DFT results

Nb1 O8 Ti2 V1 in Pmmm, (100) biaxial strain, ε = -1% | DFT (PBEsol) | maximum first-shell bond length around oxygen: 1.980 Å | (100) out-of-plane strain: 0.775 %
Ca2 O6 Sn1 Ti1 in Pmm2, pressure: 8 GPa | DFT (PBEsol) | maximum first-shell bond length around oxygen: 2.032 Å | volume change: -5.415 %
Ge1 O16 Si6 Sn1 in C2, (010) biaxial strain, ε = +1% | DFT (PBEsol) | maximum first-shell bond length around oxygen: 1.768 Å | (010) out-of-plane strain: -0.128 %
WNb2VO8 in Pm, -1.5% uniaxial strain along [100] | DFT (PBEsol) | maximum first-shell bond length around oxygen: 2.068 Å | avg. transverse strain ε_T: 0.589 %
Ba1 O6 Ru2 Sr1 in Imm2 | DFT (PBE) | maximum first-shell bond length around oxygen: 2.027 Å
Ti2S3O in Amm2, -0.8% uniaxial strain along [010] | DFT (PBEsol) | maximum first-shell bond length around oxygen: 2.040 Å | avg. transverse strain ε_T: 0.132 %
LaYO3 in C2/m, -1% biaxial strain in the (001) plane | r2SCAN meta-GGA | maximum first-shell bond length around oxygen: 3.001 Å | (001) out-of-plane strain: 0.516 %
Nb1 O10 Ta1 V2 in Amm2, (001) biaxial strain, ε = +1% | DFT (PBE) | maximum first-shell bond length around oxygen: 1.968 Å | (001) out-of-plane strain: -0.537 %
SiO2 in Ima2, +2% uniaxial strain along [100] | DFT (PBEsol) | maximum first-shell bond length around oxygen: 1.627 Å
GeSiO4 in Cmmm, -0.75% biaxial strain in the (001) plane | DFT (PBE) | maximum first-shell bond length around oxygen: 1.935 Å | (001) out-of-plane strain: 0.441 %
Mo2 Nb1 O8 Ta1 in Cmm2, (001) biaxial strain, ε = -4.5% | DFT-LDA | maximum first-shell bond length around oxygen: 2.102 Å | (001) out-of-plane strain: 6.388 %
Nb2O5 in Pmmn | DFT (PBEsol) | maximum first-shell bond length around oxygen: 2.192 Å